Computed values

r2SCAN+D3(BJ) run on orthorhombic titanium vanadium oxide (TiVO4) (Pmc21), neutral O vacancy defect (Va_{O}) (next to 2 Ti and 1 V), supercell size: 24 atoms, reference: pure elements (remark: doubtful: it includes the strain energy of another functional's geometry) finished: formation enthalpy = 5.03 eV
r2SCAN+rVV10 run on rhombohedral Ag6InGa8 intermetallic (R-3), neutral In-on-Ga antisite defect (InGa) (10-fold site), supercell size: 30 atoms, reference: pure elements (remark: doubtful: it includes the strain energy of another functional's geometry) finished: formation enthalpy = 0.08 eV
DFT (PBEsol) run on orthorhombic potassium phosphide (K2P3) (Fddd), neutral K vacancy defect (VK) (8-fold site), 40-site supercell, μ_P at the P-rich limit finished: formation enthalpy = 0.85 eV
rVV10 run on trigonal ordered SnPtS1.5Se2.5 (P3m1), neutral Pt vacancy defect (VPt) (next to 6 Se), supercell size: 48 atoms, reference: pure elements finished: formation enthalpy = 3.22 eV
r2SCAN+rVV10 run on monoclinic CoNaO6WY (P21), neutral Y-on-W antisite defect (YW), supercell size: 40 atoms, reference: pure elements (remark: doubtful: it includes the strain energy of another functional's geometry) finished: formation enthalpy = -0.20 eV
HSE06 hybrid DFT run on K4CdBr6 (R-3c), neutral Cu interstitial, 44-atom cell, from the pure elements (remark: doubtful: it includes the strain energy of another functional's geometry) finished: formation enthalpy = 2.56 eV
HSE06 hybrid DFT run on Si5C2Sn3 (Cm), neutral Sn-on-Si antisite (next to 3 Si and 1 Sn), 30-atom cell, from the pure elements (remark: doubtful: it includes the strain energy of another functional's geometry) finished: formation enthalpy = 0.41 eV
DFT (PBEsol) run on orthorhombic ordered NbAs0.375P0.625 (Cmm2), neutral P vacancy defect (VP) (site 1 of 3), supercell size: 32 atoms, reference: pure elements finished: formation enthalpy = 4.53 eV
DFT (PBEsol) run on trigonal ScRu3Sn2 intermetallic (P-3m1), neutral Sn vacancy defect (VSn) (site 2 of 3), supercell size: 36 atoms, reference: pure elements finished: formation enthalpy = 3.65 eV
PET-OMat-S (machine-learned potential) run on rhombohedral Zr6RuIn intermetallic (R-3), neutral In vacancy defect (VIn), supercell size: 32 atoms, reference: pure elements finished: formation enthalpy = 3.10 eV
r2SCAN meta-GGA run on triclinic LaPdAuSn2 intermetallic (P-1), neutral La-on-Pd antisite defect (LaPd), supercell size: 30 atoms, reference: pure elements finished: formation enthalpy = 2.84 eV
r2SCAN meta-GGA run on tetragonal FSbSrZn (P4/nmm), neutral F vacancy defect (VF), supercell size: 32 atoms, reference: pure elements finished: formation enthalpy = 6.55 eV
r2SCAN+rVV10 run on rhombohedral ordered ZnS0.375Se0.625 (R3m), neutral Se vacancy defect (VSe) (site 4 of 5), supercell size: 48 atoms, reference: pure elements (remark: doubtful: it includes the strain energy of another functional's geometry) finished: formation enthalpy = 4.11 eV
HSE06+D3(BJ) run on triclinic ordered HfSSe0.5Te0.5 (P1), neutral Se vacancy defect (VSe) (site 2 of 2), supercell size: 24 atoms, reference: pure elements (remark: doubtful: it includes the strain energy of another functional's geometry) finished: formation enthalpy = 4.47 eV
DFT (PBEsol) run on tetragonal AgZn4 intermetallic (I4/mmm), neutral Ag vacancy defect (VAg), 25-site supercell, μ_Ag at the Ag-rich limit finished: formation enthalpy = 0.57 eV
DFT-LDA run on monoclinic Hf6CuZn5 intermetallic (C2/m), neutral Hf vacancy defect (VHf) (next to 1 Cu and 7 Zn), supercell size: 24 atoms, reference: pure elements (remark: doubtful: it includes the strain energy of another functional's geometry) finished: formation enthalpy = 2.12 eV